Simulation summary

ScVO4 (space group P2/c), (010) surface, 10.4 Å film by r2SCAN+rVV10 → CBM depth below vacuum 5.39 eV
MgZn2S2Se (space group Imm2, No. 44), (100) surface plane, slab thickness = 3.9 Å by r2SCAN+D3(BJ) → CBM depth below vacuum 3.07 eV
CsHgBrI2 (space group P2_1/m, No. 11), (010) surface plane, slab thickness = 10.1 Å by LDA → CBM depth below vacuum 4.14 eV
Cs2AuCuSe2 (space group C2/m, No. 12), (010) surface plane, slab thickness = 10.8 Å by HSE06 → CBM depth below vacuum 0.92 eV
trigonal Na3InCl6 (space group P-31c), (0001) surface, 12.4 Å film by r2SCAN+D4 → CBM depth below vacuum 4.18 eV
anticotunnite Li2O, (010) surface plane, slab thickness = 6.2 Å by HSE06 → CBM depth below vacuum 0.96 eV
CaPb2O2Cl2, sheet by LDA → CBM depth below vacuum 3.59 eV
SnSi2Ge3 (space group C2/m, No. 12), (100) surface plane, slab thickness 17.2 Å, H-passivated by r2SCAN → CBM depth below vacuum 3.80 eV
K2ZrF6 (space group C2/c, No. 15), (110) surface plane, slab thickness = 11.3 Å by r2SCAN → CBM depth below vacuum 0.93 eV
GdBiO4 (space group P2_1/c, No. 14), (001) surface plane, slab thickness = 3.9 Å by PBEsol → CBM depth below vacuum 5.98 eV
HfMo2O8 (space group P-3m1, No. 164), 2D sheet, 2-layer by HSE06 → CBM depth below vacuum 5.19 eV
La2CrO6 (space group C2/c, No. 15), (001) surface plane, slab thickness = 4.0 Å by optB88-vdW → CBM depth below vacuum 2.75 eV
BaBi2O6 (space group P-31m, No. 162), (10-11) surface plane, slab thickness = 14.8 Å by HSE06 → CBM depth below vacuum 5.10 eV
HfGeN2O (space group Cc, No. 9), (010) surface plane, slab thickness = 9.3 Å by HSE06 (remark: doubtful: the cells may differ in a second way, such as a distortion that only some of them made, so their differences needn't come from the stated change) → CBM depth below vacuum 2.42 eV
MgZnS2 (space group Pnma, No. 62), (001) surface plane, slab thickness = 13.7 Å by HISS → CBM depth below vacuum 2.91 eV
CaBi2O6 (space group P-31m, No. 162), (11-20) surface plane, slab thickness = 8.3 Å by HISS → CBM depth below vacuum 5.93 eV
Hf3TiS8 (space group R-3m, No. 166), 2D sheet, 3-layer by LDA → CBM depth below vacuum 5.82 eV
KScSe2 (space group R-3m, No. 166), (11-20) surface plane, slab thickness = 9.9 Å by PBEsol → CBM depth below vacuum 3.08 eV
Pb3SnSe4 (space group P4/mmm, No. 123), (110) surface plane, slab thickness = 15.1 Å by r2SCAN → CBM depth below vacuum 3.65 eV
Cs2LiIrBr6 (space group P-3m1, No. 164), (11-20) surface plane, slab thickness = 14.9 Å by HISS → CBM depth below vacuum 2.97 eV
HfSn2S6, 2D sheet by r2SCAN+rVV10 → CBM depth below vacuum 5.78 eV
CdZnSe2 (space group Pmn2_1, No. 31), (100) surface plane, slab thickness = 8.2 Å by HSE06 → CBM depth below vacuum 3.74 eV
YFBr2 (space group P63/mmc), sheet, 1 layer by HSE06+D3 → CBM depth below vacuum 3.13 eV
LiZnCl3 (space group Cmc2_1, No. 36), 2D sheet, 2-layer by r2SCAN+D3(BJ) → CBM depth below vacuum 2.92 eV